Simulation summary

r²SCAN with HSE06 band edges predicts that sulfur on the selenium site in S1 Se2 Zn3 [Cc, monoclinic] (at (0.38, 0.25, 0.63) on Wyckoff site 4a, growth optimized to form this defect) has a formation energy ΔE$_f$ with the Fermi level at the center of the bandgap of 0.06 eV.
r²SCAN with HSE06 band edges gives a thulium atom occupying a calcium lattice site in Ca2 N2 Zn1 [I4/mmm, tetragonal] (defect formation energy minimized over growth conditions) (remark: further charges may be stable) a formation energy ΔE$_f$ with the Fermi level at the center of the bandgap of 0.35 eV.
r²SCAN+rVV10 with HSE06 band edges predicts that tellurium on the selenium site in ordered Mg$_{0.5}$Cd$_{0.5}$Te$_{0.75}$Se$_{0.25}$ [C2, monoclinic] (defect formation energy minimized over growth conditions) (remark: Its formation energy is below zero at every Fermi level, so either the crystal takes up this defect in bulk, or a competing phase that would limit it isn't listed) has a formation energy ΔE$_f$ with the Fermi level at the center of the bandgap of -0.25 eV.
r²SCAN with HSE06 band edges gives N on O's site in Sr9Cu2Zn4O14 [C2/m] (site 4i at 0.08 0 0.59, in the growth that favours it most) a formation energy ΔE$_f$ with the Fermi level at the center of the bandgap of 3.56 eV.
r²SCAN with HSE06 band edges predicts that a fluorine atom occupying an oxygen lattice site in B5 Na1 O9 Pb1 [P2$_1$/c, monoclinic] (4e position (0.33, 0.65, 0.07), grown under conditions most conducive to this defect) (remark: further charges may be stable) has a formation energy ΔE$_f$ with the Fermi level at the center of the bandgap of 0.72 eV.
r²SCAN with HSE06 band edges gives a silicon atom occupying an arsenic lattice site in As2 Ba3 O8 [R$\bar{3}$m, rhombohedral] (defect formation energy minimized over growth conditions) (remark: further charges may be stable) a formation energy ΔE$_f$ with the Fermi level at the center of the bandgap of -0.11 eV.
r²SCAN+rVV10 with HSE06 band edges gives an interstitial hydrogen atom in In1 S3 Sb1 [Pnma, orthorhombic] (defect formation energy minimized over growth conditions) a formation energy ΔE$_f$ with the Fermi level at the center of the bandgap of 0.68 eV.
r²SCAN with HSE06 band edges gives C on O's site in Y2MoO3(SeO3)3 [P-1] (site 2i at 0.08 0.6 0.38, in the growth that favours it most) (remark: further charges may be stable) a formation energy ΔE$_f$ with the Fermi level at the center of the bandgap of 6.02 eV.
r²SCAN+rVV10 with HSE06 band edges predicts that a fluorine atom occupying a selenium lattice site in S1 Se1 Si1 [Cmmm, orthorhombic] (defect formation energy minimized over growth conditions) has a formation energy ΔE$_f$ with the Fermi level at the center of the bandgap of 1.65 eV.
r²SCAN with HSE06 band edges gives Ni vacancy in BaNiO2 [Cmcm] (in the growth that favours it most) (remark: further charges may be stable) a formation energy ΔE$_f$ with the Fermi level at the center of the bandgap of -0.02 eV.
r²SCAN with HSE06 band edges gives a lanthanum atom occupying a calcium lattice site in rhombohedral alite (Ca$_3$SiO$_5$) (9b site (0.17, 0.83, 0.78), under growth conditions most favorable to the defect) (remark: further charges may be stable; The perfect crystal gains by a distortion that a defect or a carrier set off in another calculation, so it is probably unstable at 0 K, and these numbers are for the undistorted form) a formation energy ΔE$_f$ with the Fermi level at the center of the bandgap of -0.60 eV.
r²SCAN with HSE06 band edges predicts that Al on Be's site in Cd3BeS4 [P-43m] (in the growth that favours it most) has a formation energy ΔE$_f$ with the Fermi level at the center of the bandgap of -0.93 eV.
r²SCAN with HSE06 band edges gives an oxygen monovacancy in F1 Na5 Nd4 O16 Si4 [I$\bar{4}$, tetragonal] (Wyckoff position 8g (0.05, 0.18, 0.22), chemical potential limit giving the lowest defect formation energy) (remark: further charges may be stable) a formation energy ΔE$_f$ with the Fermi level at the center of the bandgap of 0.04 eV.
r²SCAN+rVV10 with HSE06 band edges predicts that interstitial Mg in Ba2MgBi2 [Cmc21] (in the growth that favours it most) (remark: further charges may be stable) has a formation energy ΔE$_f$ with the Fermi level at the center of the bandgap of 0.50 eV.
r²SCAN with HSE06 band edges gives a chlorine atom occupying an oxygen lattice site in Ca1 O5 Si2 [P$\bar{1}$, triclinic] (Wyckoff 2i, x = 0.07, y = 0.2, z = 0.39, growth conditions giving the defect its lowest formation energy) a formation energy ΔE$_f$ with the Fermi level at the center of the bandgap of 2.04 eV.
r²SCAN with HSE06 band edges gives a calcium monovacancy in Al2 As4 Ca3 [C2/c, monoclinic] (8f (0.12, 0.37, 0.98), growth conditions giving the lowest defect formation energy) a formation energy ΔE$_f$ with the Fermi level at the center of the bandgap of 0.25 eV.